| Crystal | Space group | Case | measured | Method | Theoretical E_gap [eV] |
|---|---|---|---|---|---|
| rock-salt tin(II) selenide | - | (001) surface, 17.8 Å thick layer | bulk SnSe (phase not stated): band gap = 0.9 eV (indirect, bulk) | PBE | 0.37 |
| monoclinic AlBN2 | Cm, monoclinic | (010) surface, 4.1 Å thick layer | - | HSE06@PBE | 2.59 |